Computed values

Q: What does DFT (PBEsol) give for Sn2Zr (space group I4/mcm)?
A: The ΔEf is -0.32 eV atom⁻¹.

Q: What does DFT (r2SCAN) give for Li4TeSeS4 (space group C2/m)?
A: The ΔEf is -0.78 eV atom⁻¹.